PBEsol predicts that AsB3O6 (#5) ([001] axis strained uniaxially by +2%) has a mean electron mass of 1.44 electron masses.
rSCAN predicts that tetragonal SnK2Cl6 (+3% [001] uniaxial strain, lateral dimensions fixed) has a mean electron mass of 0.69 electron masses.
PBEsol predicts that the manganese zirconium oxide MnZrO3 (#148) (+1.6% [1-100] uniaxial strain, lateral dimensions fixed) (remark: doubtful) has a mean electron mass of 2.39 electron masses.
PBE predicts that pyrite-type SnO2 (Pa-3) (-2% biaxial strain in the (111) plane) has a mean electron mass of 0.13 electron masses. In experiments on unstrained SnO2 (P42/mnm), the electron mass is 0.3 m_e (density-of-states).
LDA predicts that Ag2CaGeO4 (#121) ([100] axis strained uniaxially by +0.8%) has a mean electron mass of 0.22 electron masses.
PBE gives Ga4Al2P3As3 (Pm) (remark: doubtful) a mean electron mass of 0.13 electron masses.
LDA gives Al2In2S3Se (#6) ((010)-plane biaxial strain: -1.5%) (remark: doubtful) a mean electron mass of 0.38 electron masses.
PBE gives the indium hafnium oxide In2Hf2O7 (#12) a mean electron mass of 0.47 electron masses.
optB88-vdW gives Zn3HgS3Se (#156) a mean electron mass of 0.12 electron masses.
PBEsol+D3(BJ) gives the lithium silver fluoride Li3Ag2F5 (#71) ((001)-plane biaxial strain: +0.8%) a mean electron mass of 0.85 electron masses.
PBEsol predicts that the cesium sodium lanthanum chloride Cs2NaLaCl6 (#123) (pressure: 4 GPa) has a mean electron mass of 1.24 electron masses.
PBEsol predicts that high quartz (SiO2) ((0001)-plane biaxial strain: +0.5%) has a mean electron mass of 0.52 electron masses. When SiO2 (amorphous) is measured, the electron mass is 0.5 m_e (film, tunnelling effective mass, thermally grown thin oxide, Fowler-Nordheim tunnelling).
PBEsol gives W2MoO9 (Cmmm) (-0.75% biaxial strain in the (001) plane) (remark: doubtful: the gap is so narrow that the bands may be inverted) a mean electron mass of 0.22 electron masses.
PBEsol gives the sodium lanthanum hafnium oxide NaLaHf2O6 (#123) (remark: doubtful) a mean electron mass of 0.58 electron masses.
PBE predicts that TiSi2O6 (#21) (remark: doubtful) has a mean electron mass of 3.28 electron masses.
r2SCAN predicts that a 2D form of zirconium molybdenum oxide ZrMo2O8 (biaxial strain ε∥ = +2%) has a mean electron mass of 0.65 electron masses.
PBE gives the cesium barium bromide Cs4BaBr6 (#167) a mean electron mass of 0.39 electron masses.
r2SCAN+rVV10 gives Zn3Pb5O8 (P4mm) a mean electron mass of 0.41 electron masses.
PBE gives the potassium lanthanum zirconium oxide KLaZr2O6 (#25) a mean electron mass of 0.85 electron masses.
PBEsol predicts that Mg2GeSiN4 (#7) ([100] axis strained uniaxially by +1.2%) has a mean electron mass of 0.30 electron masses.
GLLB-SC predicts that HfTi2GeO8 (Imm2) has a mean electron mass of 1.05 electron masses.
vdW-DF-cx predicts that tetragonal PbTiO3 (P4mm) (-3.6% biaxial strain in the (110) plane, other dimensions held) (remark: doubtful) has a mean electron mass of 0.82 electron masses.
PBEsol gives double perovskite NbYBa2O6 (remark: doubtful) a mean electron mass of 0.65 electron masses.
GFN1-xTB (tight binding) gives 3R-WS2 (R3m) (remark: doubtful) a mean electron mass of 0.88 electron masses.
PBE gives GeSnBr2I2 (#160) ([1-100] axis strained uniaxially by +1.2%) a mean electron mass of 0.37 electron masses.
PBE gives the barium strontium bismuth oxide BaSrBi4O12 (#10) a mean electron mass of 0.41 electron masses.
revPBE+D3(BJ) gives the sodium indium oxide NaInO2 (#166) ([11-20] axis strained uniaxially by -1%) a mean electron mass of 0.30 electron masses.
optB86b-vdW predicts that SbPbPO6 (#149) has a mean electron mass of 0.39 electron masses.
r2SCAN+rVV10 predicts that the tin cadmium oxide SnCdO2 (#99) has a mean electron mass of 0.34 electron masses.
GFN1-xTB (tight binding) gives ordered Sn0.2Si0.8C (#119) ([110]–[001] shear strain: +2.25%) a mean electron mass of 0.45 electron masses.
PBEsol gives the scandium gallium oxide ScGa3O6 (#8) a mean electron mass of 0.30 electron masses.
PBEsol gives Pb2SnTiO6 (Pmm2) (+6.75% shear strain between [100] and [001]) a mean electron mass of 0.73 electron masses.